Calculated properties

Task: estimate the r²SCAN+D3(BJ)-ATM result for zinc-blende ZnS [F-43m] (+2.25% shear strain between [110] and [001]).
Answer: elastic strain energy 1.541 meV per atom and shear stress σs 1.135 GPa

Q: What does r²SCAN+D3(BJ)-ATM give for CaGe₂O₅ [No. 2] ((100)-plane biaxial strain: +1%)?
A: The elastic strain energy is 2.158 meV per atom and the average in-plane stress (tensile positive) is 3.036 GPa.

Q: What does r²SCAN+D4 give for beta-InSe [P63/mmc] (+0.5% uniaxial strain along [11-20])?
A: The elastic strain energy is 0.136 meV per atom and the tension-positive uniaxial stress is 0.292 GPa.

Q: What does SCAN give for AlNbO4 [Cmmm] (+3% uniaxial strain along [100])?
A: The elastic strain energy is 15.92 meV per atom and the tension-positive uniaxial stress is 16.84 GPa.